formula  system  method  remark  result
amorphous oxide with a metal composition of In:Ga:Zn = 2:2:1  O atom (bonded to 2 Ga and 1 Zn at 1.83 to 1.93 Å), defect-free, melt-quenched sample 2  HSE06 on r2SCAN geometries  such values missed their lab check; a learned potential made the glass  oxygen-17 quadrupolar coupling C_Q 5.43 MHz
a-InGaZnO4 (low density, 5.24 g/cc)  O atom (bonded to 1 In and 2 Ga; 2.97 Å from the defect) at an O vacancy holding two H (charge +2; as one H on metal and a hydroxyl; the missing O was bonded to 2 Ga and 1 Zn; nearest metals Ga at 1.7 Å, Ga at 1.9 Å, In at 4.0 Å, Ga at 4.0 Å and Zn at 4.2 Å)  r2SCAN  such values missed their lab check; a learned potential made the glass  oxygen-17 quadrupolar coupling C_Q 4.87 MHz; electric-field-gradient (EFG) asymmetry η 0.69
amorphous oxide with a metal composition of In:Ga:Zn = 2:1:1  O atom (bonded to 1 In, 1 Ga and 1 Zn; 2.94 Å from the defect) at an O vacancy (charge 0; the missing O was bonded to 2 In and 2 Zn; nearest metals Zn at 1.6 Å, In at 1.9 Å, In at 2.2 Å, Zn at 2.4 Å and In at 3.5 Å)  HSE06 on r2SCAN geometries  such values missed their lab check; a learned potential made the glass  oxygen-17 quadrupolar coupling C_Q 5.09 MHz
gallium zinc oxide (amorphous, 1 Ga per 5 Zn)  O atom (of a hydroxyl; neighbours Zn at 1.94 Å (which has 4 O), Zn at 2.08 Å (4 O), Zn at 2.12 Å (4 O); H at 0.967 Å; 0.97 Å from the defect) at interstitial H (charge +1; as a hydroxyl; nearest metals Zn at 2.4 Å, Zn at 2.6 Å, Zn at 2.6 Å, Zn at 2.6 Å and Zn at 2.7 Å)  LAK on r2SCAN geometries  such values missed their lab check; a learned potential made the glass  oxygen-17 quadrupolar coupling C_Q -6.65 MHz; electric-field-gradient (EFG) asymmetry η 0.57
amorphous In-Ga-Zn oxide (In:Ga:Zn = 5:1:3)  O atom (bonded to 3 In at 2.11 to 2.14 Å), defect-free, quenched sample 2  LAK on r2SCAN geometries  such values missed their lab check; a learned potential made the glass  oxygen-17 quadrupolar coupling C_Q 4.24 MHz
gallium zinc oxide (amorphous, 5 Ga per 1 Zn)  O atom (bonded to 2 Ga; 3.23 Å from the defect) at an O vacancy holding one H (charge +1; as H on metal; the missing O was bonded to 3 Ga; nearest metals Ga at 1.7 Å, Ga at 1.8 Å, Ga at 2.2 Å, Ga at 3.5 Å and Ga at 3.5 Å)  r2SCAN  such values missed their lab check; a learned potential made the glass  oxygen-17 quadrupolar coupling C_Q -5.28 MHz; electric-field-gradient (EFG) asymmetry η 0.86
In2O3 in the amorphous state  O atom (bonded to 3 In at 2.10 to 2.13 Å), defect-free, melt-quenched sample 2  HSE06 on r2SCAN geometries  such values missed their lab check; a learned potential made the glass  oxygen-17 quadrupolar coupling C_Q 5.51 MHz
amorphous oxide with a metal composition of In:Ga:Zn = 1:3:2  O atom (bonded to 2 In, 1 Ga and 1 Zn; 3.31 Å from the defect) at interstitial H (charge -1; as a hydroxyl; nearest metals Zn at 2.2 Å, Ga at 2.5 Å, Ga at 2.7 Å, In at 2.8 Å and Ga at 3.0 Å)  HSE06 on r2SCAN geometries  such values missed their lab check; a learned potential made the glass; it may ionize in a larger cell; metals trap two of the electrons, and in HSE06 such forms are almost never as stable as charge +1; includes a lasting rearrangement of the glass  oxygen-17 quadrupolar coupling C_Q -3.54 MHz